According to HSEsol, an ultrathin sheet of V₃S₂ has a work function of 4.3 eV. According to rev-vdW-DF2, the (0001) face of Ag₃Zn₃In (P6₃/m, no. 176) (t_film = 11.6 Å) has a work function of 4.6 eV. According to r²SCAN, a (001)-oriented slab of nickel monosilicide (~8 Å thick, outermost Ni replaced by Pd) has a work function of 4.6 eV. According to r2SCAN+SOC, the (100) surface of W7Ag (Cmmm) (7.9 Å film) has a work function of 4.2 eV. According to r2SCAN+SOC, the (110) face of Nb₅Mo (P4/mmm, no. 123) (t_film = 9.2 Å) has a work function of 4.5 eV. According to r²SCAN, the (110) surface of BaPtPdAl2 (Cmme) (6.7 Å film) has a work function of 3.3 eV. According to r²SCAN, the (100) face of CaPdBi (Pnma, no. 62) (t_film = 14.8 Å) has a work function of 4.0 eV. At the TASK level, the (100) surface of CaPd4In2 (P42/mnm) (7.8 Å film) shows a work function of 3.4 eV. According to r²SCAN, a (101̄0)-oriented slab of CaLa₂Te₃ (film thickness ~12 Å, {211}-oriented with respect to the parent cubic axes, Lu in place of the outermost La) has a work function of 3.8 eV. At the HSE06 level, the (101) face of Sc₆C₂Bi₃ (I4/mmm, no. 139) (t_film = 4.3 Å) shows a work function of 2.8 eV. At the MGGAC level, the (110) face of B2 uranium antimonide (t_film = 13.0 Å) shows a work function of 4.0 eV. At the PBEsol level, the (110) face of Rh₂CuAl (Fm3̄m, no. 225) (t_film = 4.2 Å) shows a work function of 4.9 eV. At the LDA level, the (001) face of ScTi₃ (Cmcm, no. 63) (t_film = 9.3 Å) shows a work function of 4.1 eV. At the vdW-DF2 level, the (100) face of Tc₂P₃ (C2/m, no. 12) (t_film = 10.2 Å) shows a work function of 5.4 eV. At the r²SCAN level, the (001) face of Pd₈Zn₂As (Immm, no. 71) (t_film = 13.2 Å) shows a work function of 4.9 eV. At the r²SCAN level, a (100)-oriented slab of ScGeO (film thickness ~7 Å, plane indexed on the ordered lattice) shows a work function of 3.9 eV.